First-principles data

Pb7S5Se2 (space group C2/m), +3% biaxial strain in the (001) plane, other dimensions held | r²SCAN | strain energy per atom: 18.50 meV per atom | direction-averaged in-plane stress σip (positive for tension): 3.366 GPa
KRbCd2Ir2Cl12 (space group C2), -1% uniaxial strain along [100] | GGA-PBEsol | strain energy per atom: 0.221 meV per atom | applied uniaxial stress (σ > 0 for tension): -0.143 GPa